Simulation summary

Within PBEsol on rescaled r2SCAN geometries, a freestanding 1.19 nm thick membrane with (111) surface orientation, made of Au [Fm-3m, #225] (5 atomic planes, ordered array of 6.8 F adatoms per nm² on the upper surface, at 300 K, current flow in the [1-21] direction) (remark: not checked against measurements) is found to have a ballistic conductance per width of 10.9 G₀/nm, a ballistic conductance per cross-sectional area of 0.718 ×10¹⁵ S/m², a ratio to the bulk's ballistic conductance per area of 0.813, a ratio to the bulk's conductivity (at the same constant relaxation time) of 0.658 and a ratio to the clean film's ballistic conductance (along the same crystal direction) of 0.832.
Within PBEsol on rescaled r2SCAN geometries, a freestanding 1.09 nm thick membrane with (112) surface orientation, made of NbP [I41md, #109] (10-atomic-layer slab with inequivalent surfaces, ordered F overlayer adsorbed on the Nb-terminated top at a coverage of 3.4 atoms nm⁻², current in the [1-10] direction at 300 K) (remark: not checked against measurements; functionals differ widely on its moments) is found to have a ballistic conductance per width (Fermi level shifted by -0.2 eV) of 1.84 G₀/nm, a ballistic conductance per width (Fermi level shifted by -0.1 eV) of 2.40 G₀/nm, a ballistic conductance per width (Fermi level shifted by +0.1 eV) of 3.71 G₀/nm and a ballistic conductance per width (Fermi level shifted by +0.2 eV) of 3.98 G₀/nm.
A freestanding 1.88 nm thick membrane with (112) surface orientation, made of Al3Hf [I4/mmm, #139] (D0₂₂ structure, 8 atomic layers, 300 K, current along [11-1]) was studied in PBEsol on rescaled r2SCAN geometries (remark: not checked against measurements), where its ballistic conductance per width equals 8.33 G₀/nm, its ballistic conductance per cross-sectional area equals 0.344 ×10¹⁵ S/m², its ratio to the bulk's ballistic conductance per area equals 0.709 and its ratio to the bulk's conductivity (at the same constant relaxation time) equals 0.458.
A freestanding 1.28 nm thick membrane with (0001) surface orientation, made of WC [P-6m2, #187] (9 atomic layers, W-terminated on both sides, ordered O adlayer of 6.8 atoms/nm² on the top surface, T = 300 K, transport along [1-100]) was studied in DFT (r2SCAN) (remark: not checked against measurements), where its ballistic conductance per width equals 5.69 G₀/nm, its ballistic conductance per cross-sectional area equals 0.345 ×10¹⁵ S/m², its ratio to the bulk's ballistic conductance per area equals 1.31, its ratio to the bulk's conductivity (at the same constant relaxation time) equals 1.28 and its ratio to the clean film's ballistic conductance (along the same crystal direction) equals 0.876.
Within DFT (r2SCAN), a free-standing 0.44 nm thick (101) film of Al3Zr [I4/mmm] (D023 structure, 9 atomic layers, both faces Al-terminated and cut 0.49 Å above the next Al layer, 300 K, current along [010]) (remark: not checked against measurements; the relaxation wasn't fully converged; magnetic here, unlike the bulk, perhaps spuriously; functionals differ widely on its moments) is found to have a ballistic conductance per width (Fermi level shifted by -0.2 eV) of 3.45 G₀/nm, a ballistic conductance per width (Fermi level shifted by -0.1 eV) of 3.30 G₀/nm, a ballistic conductance per width (Fermi level shifted by +0.1 eV) of 3.46 G₀/nm and a ballistic conductance per width (Fermi level shifted by +0.2 eV) of 4.01 G₀/nm.
Within PBEsol on rescaled r2SCAN geometries, a free-standing 1.12 nm thick (110) film of HfN [Fm-3m] (7 atomic layers, 300 K, current along [1-10]) (remark: not checked against measurements) is found to have a ballistic conductance per width of 12.3 G₀/nm, a ballistic conductance per cross-sectional area of 0.855 ×10¹⁵ S/m², a ratio to the bulk's ballistic conductance per area of 0.731, a ratio to the bulk's conductivity (at the same constant relaxation time) of 0.432 and a share of the ballistic conductance in the majority spin channel of 57 %.
A freestanding 1.24 nm thick membrane with (010) surface orientation, made of TiSi2 [Fddd, #70] (18-atomic-layer slab, a shortest and c longest, Si termination on both sides, each cut 0.72 Å above the next Ti plane, ordered H overlayer adsorbed on the top side at a coverage of 4.9 atoms nm⁻², T = 300 K, I ∥ [10-1]) was studied in RPBE on rescaled r2SCAN geometries (remark: not checked against measurements), where its ballistic conductance per width (Fermi level shifted by -0.2 eV) equals 6.74 G₀/nm, its ballistic conductance per width (Fermi level shifted by -0.1 eV) equals 5.92 G₀/nm, its ballistic conductance per width (Fermi level shifted by +0.1 eV) equals 6.05 G₀/nm and its ballistic conductance per width (Fermi level shifted by +0.2 eV) equals 5.90 G₀/nm.
Within DFT (r2SCAN), a free-standing 2.27 nm thick (110) film of RuSi [Pm-3m] (11 atomic layers, 300 K, current along [001]) (remark: not checked against measurements) is found to have a ballistic conductance per width (Fermi level shifted by -0.2 eV) of 18.1 G₀/nm, a ballistic conductance per width (Fermi level shifted by -0.1 eV) of 18.1 G₀/nm, a ballistic conductance per width (Fermi level shifted by +0.1 eV) of 17.2 G₀/nm and a ballistic conductance per width (Fermi level shifted by +0.2 eV) of 16.4 G₀/nm.
Within PBEsol on rescaled r2SCAN geometries, a freestanding 0.22 nm thick membrane with (0001) surface orientation, made of Re [P63/mmc, #194] (1 monolayer, 300 K, transport along [1-100]) (remark: not checked against measurements; the relaxation wasn't fully converged) is found to have a ballistic conductance per width (Fermi level shifted by -0.2 eV) of 11.2 G₀/nm, a ballistic conductance per width (Fermi level shifted by -0.1 eV) of 10.9 G₀/nm, a ballistic conductance per width (Fermi level shifted by +0.1 eV) of 10.0 G₀/nm and a ballistic conductance per width (Fermi level shifted by +0.2 eV) of 9.83 G₀/nm.
Within PBEsol on rescaled r2SCAN geometries, a freestanding 1.83 nm thick membrane with (101) surface orientation, made of Al3Ti [I4/mmm, #139] (D0₂₂ phase, N = 21 layers, Al-terminated both sides, cut at 0.87 Å above the next Al layer, 300 K, j ∥ [010]) (remark: not checked against measurements) is found to have a ballistic conductance per width of 10.0 G₀/nm, a ballistic conductance per cross-sectional area of 0.424 ×10¹⁵ S/m², a ratio to the bulk's ballistic conductance per area of 0.772 and a ratio to the bulk's conductivity (at the same constant relaxation time) of 0.634.
Within DFT (r2SCAN), a freestanding 3.95 nm thick membrane with (110) surface orientation, made of OsSi [Pm-3m, #221] (19-monolayer film, J ∥ [1-10], 300 K) (remark: not checked against measurements) is found to have a ballistic conductance per width (Fermi level shifted by -0.2 eV) of 20.7 G₀/nm, a ballistic conductance per width (Fermi level shifted by -0.1 eV) of 19.4 G₀/nm, a ballistic conductance per width (Fermi level shifted by +0.1 eV) of 17.2 G₀/nm and a ballistic conductance per width (Fermi level shifted by +0.2 eV) of 18.3 G₀/nm.
A freestanding 4.88 nm thick membrane with (100) surface orientation, made of PtAl [P213, #198] (thickness: 40 atomic layers, termination on both faces: Al/Pt cut 0.92 Å above the next Al/Pt layer, temperature: 300 K, current direction: less conductive in-plane <100>) was studied in PBEsol on rescaled r2SCAN geometries (remark: not checked against measurements), where its ballistic conductance per width (Fermi level shifted by -0.2 eV) equals 20.0 G₀/nm, its ballistic conductance per width (Fermi level shifted by -0.1 eV) equals 13.8 G₀/nm, its ballistic conductance per width (Fermi level shifted by +0.1 eV) equals 9.91 G₀/nm and its ballistic conductance per width (Fermi level shifted by +0.2 eV) equals 10.1 G₀/nm.
A freestanding 1.43 nm thick membrane with (112) surface orientation, made of Pt2Si [I4/mmm, #139] (7-monolayer film, J ∥ [1-10], 300 K) was studied in PBEsol on rescaled r2SCAN geometries (remark: not checked against measurements), where its ballistic conductance per width equals 7.44 G₀/nm, its ballistic conductance per cross-sectional area equals 0.406 ×10¹⁵ S/m², its ratio to the bulk's ballistic conductance per area equals 0.750 and its ratio to the bulk's conductivity (at the same constant relaxation time) equals 0.467.
Within DFT (r2SCAN), a freestanding 3.11 nm thick membrane with (110) surface orientation, made of CuAl2 [I4/mcm, #140] (29 atomic layers, Al termination on both faces, as-cut d_12 = 1.35 Å to the subsurface Al layer, ordered F overlayer on the top face, coverage 4.9 atoms nm⁻², T = 300 K, I ∥ [001]) (remark: not checked against measurements) is found to have a ballistic conductance per width (Fermi level shifted by -0.2 eV) of 26.4 G₀/nm, a ballistic conductance per width (Fermi level shifted by -0.1 eV) of 27.1 G₀/nm, a ballistic conductance per width (Fermi level shifted by +0.1 eV) of 27.4 G₀/nm and a ballistic conductance per width (Fermi level shifted by +0.2 eV) of 26.9 G₀/nm.
Within DFT (r2SCAN), a freestanding 2.14 nm thick membrane with (001) surface orientation, made of Ru2Al3 [I4/mmm, #139] (15 atomic planes, Al termination top and bottom, bulk-truncated d_12(Al–Ru) = 1.26 Å, 300 K, I ∥ [010]) (remark: not checked against measurements) is found to have a ballistic conductance per width of 13.4 G₀/nm, a ballistic conductance per cross-sectional area of 0.486 ×10¹⁵ S/m², a ratio to the bulk's ballistic conductance per area of 0.995 and a ratio to the bulk's conductivity (at the same constant relaxation time) of 1.05.
Within RPBE on rescaled r2SCAN geometries, a free-standing 0.39 nm thick (101) film of Ta2Si [I4/mcm] (6 atomic layers, both faces Ta-terminated and cut 0.34 Å above the next Si layer, 300 K, current along [1-1-1]) (remark: not checked against measurements) is found to have a ballistic conductance per width (Fermi level shifted by -0.2 eV) of 3.40 G₀/nm, a ballistic conductance per width (Fermi level shifted by -0.1 eV) of 2.84 G₀/nm, a ballistic conductance per width (Fermi level shifted by +0.1 eV) of 2.00 G₀/nm and a ballistic conductance per width (Fermi level shifted by +0.2 eV) of 1.92 G₀/nm.